We ran AMSET without the carriers' screening of phonons (r2SCAN's bands fitted to HSE06's, with spin-orbit coupling) on CuZnAuSiTe4 (I-4) (temperature: 600, bands: hse06, carriers: holes, doping: 19) and found that its Seebeck coefficient calculated with AMSET at 600 K and a hole concentration of 10¹⁹ cm⁻³ is 339 μV K⁻¹, its (S²σ)_max for hole doping (AMSET, T = 600 K) is 24.4 μW/(cm K²), its AMSET best-axis power factor S²σ at optimal hole doping at 600 K is 25.0 μW/(cm K²), its AMSET peak σS² along the most favorable axis divided by σS² along the least favorable axis at equal p-type doping and 600 K is 1.1 and its figure of merit zT at 600 K and optimal hole doping, using an assumed value of κ_l is 0.83.
We ran HSE06 on monoclinic Ba2SrTeO6 (C2/m) and found that its net magnetization is 0.00 μB per atom.
We ran r²SCAN on cubic Y4PtAu3Sn4 (P-43m) and found that its r2SCAN resistivity of a square wire of width 8 nm at 300 K is 79.0 μΩ·cm.
We ran r²SCAN on alpha-gadolinium metaborate and found that its calculated band gap is 4.48 eV.
When As2Se3 (Pnma) is calculated with r2SCAN+rVV10, the bulk modulus K is 25 GPa. Experiment gives As2Se3 (amorphous) a bulk modulus of 14 GPa.
We ran r²SCAN on Mg2AgB3 (R-3m) and found that its V/N is 11.7 Å³/atom.
When tetragonal Ca8MnGe (P4/nmm) (wavelength: 555, thickness: 10) is calculated with r²SCAN, the yellowness (b*) is 6, the C* value in CIELAB colour space is 7, the solar absorption efficiency of a flat surface is 42 %, the daylight transmittance at a film thickness of 10 nm is 51 %, the hyperbolic bandwidth is 0.00 eV and the reflectance difference between polarizations at 555 nm is 8 points.
When the (100) face of cubic Hg4Sn23 (I-43m) is calculated with r2SCAN+rVV10, the surface energy γ is 0.70 J m-2.
We ran G0W0 with spin-orbit coupling on cinnabar CdTe (P3121) and found that its calculated band gap is 1.09 eV. In the lab, CdTe (phase not stated) shows a band gap of 1.5 eV (rounded value).
When defect chalcopyrite cadmium gallium telluride (I-4) is calculated with r²SCAN, the high-frequency dielectric constant ε_∞ (r2SCAN) is 8.70.
We ran DD-RSH-CAM on tetragonal AlBN2 (I-42d) and found that its calculated E_g^dir − E_g (DD-RSH-CAM) is 0.00 eV.
When cubic double perovskite strontium aluminum niobate (temperature: 300) is calculated with r²SCAN, the max. principal κ_L (300 K, BTE, r2SCAN) is 9.06 W m-1 K-1, the direction-averaged phonon thermal conductivity of the isotopically pure crystal at 300 K from the Boltzmann transport equation with r2SCAN is 9.11 W m-1 K-1, the four-phonon scattering fraction for heat-carrying modes at 300 K from the Boltzmann transport equation with r2SCAN is 17.0 %, the Λ_50 at 300 K (phonon BTE, r2SCAN) is 6.5 nm, the aa component of the lattice thermal conductivity tensor at 300 K (BTE with r2SCAN force constants) is 9.06 W m-1 K-1 and the r2SCAN lattice thermal conductivity κ_L in the b direction at 300 K from the phonon Boltzmann equation is 9.06 W m-1 K-1.
We ran AMSET (r2SCAN's bands fitted to HSE06's, with spin-orbit coupling) on α-gallium oxide (temperature: 300, bands: hse06, carriers: electrons, doping: 19) and found that its n-type carrier mobility at 300 K computed with AMSET is 340 cm2/V·s, its AMSET electron mobility along the second-best axis at 300 K is 347 cm2/V·s, its relative contribution of polar optical phonons to electron scattering in the pure crystal at 300 K is 93 %, its electron POP scattering rate at 300 K (undoped crystal) is 18.3 per ps, its electron mobility at n = 10¹⁹ cm⁻³ and 300 K (AMSET) is 203 cm2/V·s and its electron conductivity σ_n at 300 K (10¹⁹ electrons/cm³, AMSET) is 325 S/cm. Experimentally, Ga2O3 (α (corundum), R-3c) has an electron mobility of 31.5 cm²/(V s) (Si-doped, 1e18-1e19 cm-3, Mist-CVD film).
We ran r²SCAN on Bi2O3 (I-43d) and found that its formation energy is -1.12 eV/atom. Experimentally, Bi2O3 (P21/c) has a formation enthalpy of -573.9 kJ/mol, or -1.19 eV/atom.
When hexagonal Cs2NaAs3O9 (P63/m) is calculated with DD-r2SCANH with spin-orbit coupling, the E_g^dir − E_g (DD-r2SCANH) is 0.12 eV.
When the (310) surface of Be7SiN6 (C222) is calculated with r²SCAN, the surface energy γ is 1.71 J m-2.